Computed values

compound; space group; system; method; remark; hole eff. mass (directional harmonic avg.) [m_0]
LaYO3; P-3m1; -1.6% biaxial strain in the (0001) plane; r2SCAN+D3(BJ); -; 6.301
PtTiS₄; P2/m; -; rev-vdW-DF2; -; 0.502
BaInAlO4; R3m; -; PBE; -; 3.527
Zr₂SrBaO₆; Amm2; +1.2% uniaxial strain along [001]; PBEsol; doubtful; 1.367
CdSiCS; P3m1; -; PW91; -; 0.467
Mg3ZnS3Se; Pmm2; -; PW91; doubtful; 0.627
Pb2HfSnO6; Pmm2; -; PBE; doubtful; 0.685
AlGa₅P₃As₃; Cm; +2% uniaxial strain along [100]; LDA; -; 0.142
W2Mo2STe7; Pm; +1% uniaxial strain along [100]; LDA; -; 2.256
GaInSc₂O₆; P-3m1; -; vdW-DF-C09; -; 0.640
InGa3Al2As6; Cm; -; revTPSS; -; 0.162
GaInS₂; P-6m2; -; PBE+rVV10L; -; 0.344